DFT results

Ba2UMnS6 (Fm-3m), +1% uniaxial strain along [110] | PBEsol | largest atomic spin magnetic moment 3.646 μB | E(ε) − E(0) 0.530 meV/atom | uniaxial normal stress (compression negative) 0.710 GPa
SrCrO2 (P4/mmm), +2% biaxial strain in the (100) plane | HSE06 | largest atomic spin magnetic moment 3.446 μB | E(ε) − E(0) 7.598 meV/atom | mean biaxial stress (tension positive) 4.444 GPa